Computed values

amorphous SiO2 film surface with an areal OH density of 4.1/nm², reaction O-H* + Ru(EtCp)2 → O-Ru(EtCp)* + EtCpH (Ru(EtCp)2 = bis(ethylcyclopentadienyl)ruthenium) at a full inhibitor layer of 2,2,6,6-tetramethyl-3,5-heptanedione (enol) (bound by Hthd + OH* → C11H19O2* + H2O; 1.4 per nm²), less one molecule per cell,, 1.45 nm² cell, gas at 10 Pa by transition-state theory on r2SCAN+rVV10 (remark: not checked against measurements; one patch of a glass that a learned potential made; the slab has a lower form; with estimated vibrations) -> log10 of the prefactor of desorption of the gaseous product in s⁻¹ at 250 °C 18.3
H-covered Co(0001) (1 ML, fcc sites), reaction Ru(tmm)(CO)3 → C7H5O3Ru* + H* (by C-H scission; Ru(tmm)(CO)3 = tricarbonyl(trimethylenemethane)ruthenium), 0.84 nm² cell by r2SCAN+rVV10 (remark: not checked against measurements) -> adsorbed-product state energy with respect to the isolated reactants 1.65 eV
bare noncrystalline HfO2, reaction O-[C3H9Si]* + Hf(NMe2)4 → O-Hf(NMe2)3* + [C3H9Si]NMe2 (Hf(NMe2)4 = tetrakis(dimethylamido)hafnium) at a full inhibitor layer of (dimethylamino)trimethylsilane (bound by SiMe3(NMe2) → SiC3H9* + C2H6N*; 0.8 per nm²), 1.19 nm² cell by r2SCAN+rVV10 (remark: one patch of a glass that a learned potential made) -> q_Bader of the reacting O atom at the transition state -1.45 e, q_Bader of the reacting Si atom at the transition state 2.97 e, q_Bader of the reacting Hf atom at the transition state 2.52 e, q_Bader of the reacting N atom at the transition state -1.40 e
clean (110) surface of tungsten, reaction HfCp2Me2 → Hf(C5H5)2Me* + Me* (HfCp2Me2 = bis(cyclopentadienyl)dimethylhafnium) at a full inhibitor layer of butanethiol (bound by BuSH → C4H9S* + ½ H2; 6.1 per nm²), less one molecule per cell,, 1.48 nm² cell, gas at 10 Pa by transition-state theory on r2SCAN+rVV10 (remark: not checked against measurements; from a constrained structure, not a true saddle; the final products' energy is unknown; the reference layer relaxed to a lower form; with estimated vibrations) -> common logarithm of the net per-site reaction rate in s⁻¹ at 150 °C, competition from other reactions ignored -49.2, common logarithm of the net per-site reaction rate in s⁻¹ at 250 °C, competition from other reactions ignored -40.6, common logarithm of the net per-site reaction rate in s⁻¹ at 350 °C, competition from other reactions ignored -34.7